Calculated properties

HSE06 run on an O vacancy with added 2 F near the interface of SiO2 on Si0.75Ge0.25(001) strained to Si, 0.3 Å into the Si0.75Ge0.25 from interface 1 (remark: one site in one model; one charge is only metastable; includes a wider rearrangement of the stack; this method missed its lab check) finished: defect transition level (+2/+1) above E_V of Si0.75Ge0.25 = -0.04 eV, defect transition level (+2/0) above E_V of Si0.75Ge0.25 = -0.74 eV, defect transition level (+1/0) above E_V of Si0.75Ge0.25 = -1.44 eV